DFT results

## CaCo2As2 [#139], (101) surface, top layer a half-occupied layer of Ca, then Co
r2SCAN results
shift of the outer Ca atoms toward the vacuum, relative to the slab midplane: -0.27 Å

## C4H7N8NaO3 [#2], (100) surface, top layer H, then HON
r2SCAN+rVV10 results
shift of the outer H atoms toward the vacuum, relative to the slab midplane: -0.47 Å

## Ho2Ni2Pb [#65], (001) surface, top layer a half-occupied layer of Ho, then Ni2Pb
r2SCAN results
shift of the outer Ho atoms toward the vacuum, relative to the slab midplane: -0.24 Å

## Heusler Ir2MnGa, (111) surface, top layer a half-occupied layer of Ga, then Ir
r2SCAN results
shift of the outer Ga atoms toward the vacuum, relative to the slab midplane: -0.19 Å

## LaPtSi2 [#63], (110) surface, top layer La, then Si
r2SCAN results
shift of the outer La atoms toward the vacuum, relative to the slab midplane: -0.19 Å

## LaYCuSi3 [#69], (010) surface, top layer a half-occupied layer of LaY, then CuSi3
r2SCAN results
shift of the outer La atoms toward the vacuum, relative to the slab midplane: -0.12 Å
shift of the outer Y atoms toward the vacuum, relative to the slab midplane: -0.41 Å

## CsGdS2 [#166], (0001) surface, top layer a half-occupied layer of Cs, then S
r2SCAN+rVV10 results
shift of the outer Cs atoms toward the vacuum, relative to the slab midplane: -0.32 Å

## K2CuNbS4 [Fddd], (001) surface, ending in K over 2 S
r2SCAN+rVV10 results
shift of the outer K atoms toward the vacuum, relative to the slab midplane: -0.18 Å